Computed values

Compound & Symmetry & System & Theory & Total magnetic moment per atom [μB per atom] \\
\hline
Fe3 Hf4 Ir1 & P4/mmm & - & vdW-DF-cx & 0.1 \\
Br6 Mn1 Sr2 & R-3 & on the lattice of Ca2MnBr6 & r²SCAN+rVV10 & 0.6 \\
Mn1 S4 Sn1 & P2/m & spins alternating (001) planes & BEEF-vdW & 0.0 \\
Fe1 Mn1 & P4/nmm & - & BEEF-vdW & 1.6 \\